Task: estimate the r2SCAN+U result for Sr2CrSnO6 (space group C2/m, monoclinic) (remark: without LO-TO splitting).
Answer: highest zone-center phonon 791 cm⁻¹